Task: estimate the PET-OMAD-S (machine-learned potential) result for ordered Sc0.5Al0.5N [P3m1, no. 156].
Answer: formation energy -1.5 eV per atom

Q: What does DFT (LDA) give for a sheet of VTe2 (two layers, parallel, Te over Te)?
A: The work function is 5.2 eV.

Task: estimate the DFT-PBE result for ordered Zn0.5Hg0.5S [Pmn21, no. 31].
Answer: mean electron effective mass 0.10 electron masses

Q: What does PBE+D3(BJ) give for a freestanding sheet of TaS2 (two layers, turned 180°, S over Ta)?
A: The work function is 5.9 eV.

Q: What does DFT-PBEsol give for Ti2ZrHfO8 [C222, no. 21]?
A: The volume is 13 Å³ per atom.

Q: What does r2SCAN+rVV10 give for a freestanding sheet of BiSbSeTe2 (remark: doubtful)?
A: The ionization potential is 5.3 eV.

Q: What does RPBE give for a freestanding sheet of PtSSe?
A: The calculated smallest direct gap is 1.698 eV.

Task: estimate the EAM (force field) result for AlCo2W [P4/mmm, no. 123].
Answer: volume 14 Å³ per atom